First-principles data

MgY5Sc4 in P4/mmm; GGA-PBEsol; DOS near E_F (about ±0.4 eV) 1.542 states/eV per atom
molybdenum mononitride in P3m1, No. 156, Mo-site Re, substituted fraction x = 1/18; r2SCAN+SOC; DOS near E_F (about ±0.4 eV) 0.538 states/eV per atom
KZrTe2 in R3m; optB88-vdW; DOS near E_F (about ±0.4 eV) 0.570 states/eV per atom
CaLa4Se5 in I4/m; GGA-PBEsol; DOS near E_F (about ±0.4 eV) 0.511 states/eV per atom
cobalt gold antimonide (Co3AuSb12) in R-3, No. 148, neutral antisite Au on the Sb sublattice (next to 2 Co), 32 atoms per supercell; GGA-PBEsol; DOS near E_F (about ±0.4 eV) 0.360 states/eV per atom
platinum palladium telluride (PtPd3Te8) in P-3m1, No. 164, Pd-site Fe (site 2 of 2), substituted fraction x = 1/9; r²SCAN; DOS near E_F (about ±0.4 eV) 0.451 states/eV per atom
CaYRh4Ge4 in Cmmm, Ir substituting for Rh, 1 in 12; r²SCAN; DOS near E_F (about ±0.4 eV) 0.409 states/eV per atom
gold antimonide (AuSb) in Pnma, No. 62, Sb-site Bi, substituted fraction x = 1/16; r²SCAN; DOS near E_F (about ±0.4 eV) 0.347 states/eV per atom
Ca2Pt3Cu intermetallic in R-3m, No. 166, neutral antisite Pt on the Ca sublattice, 24 atoms per supercell; GGA-PBEsol; DOS near E_F (about ±0.4 eV) 0.466 states/eV per atom
Ta4Pt intermetallic in I4/m, No. 87; HSEsol; DOS near E_F (about ±0.4 eV) 0.578 states/eV per atom
PdAuAl2 intermetallic in Pmn21, No. 31; GGA-PBEsol; DOS near E_F (about ±0.4 eV) 0.252 states/eV per atom
TiPt3Ag2 intermetallic in P2/m, No. 10; rev-vdW-DF2; DOS near E_F (about ±0.4 eV) 0.455 states/eV per atom
Sn6Sb2TeSe3 in P-1, No. 2; GGA-PBEsol; DOS near E_F (about ±0.4 eV) 0.482 states/eV per atom
Ti7GaN2 in Fm-3m, P substituting for N, 1 in 8; HSE12 (remark: doubtful: the average over energy may be far from the value at the Fermi level itself, and can even change the other way); DOS near E_F (about ±0.4 eV) 0.586 states/eV per atom
TiV3Ru8Ni4 intermetallic in I4/mmm, No. 139; r2SCAN+rVV10; DOS near E_F (about ±0.4 eV) 0.801 states/eV per atom; alloy formation enthalpy from the P4/mmm parent compounds VRu2Ni and TiRu2Ni -1.730 meV atom⁻¹
Ti3TaSn2 intermetallic in P-3m1, No. 164; WC; DOS near E_F (about ±0.4 eV) 0.840 states/eV per atom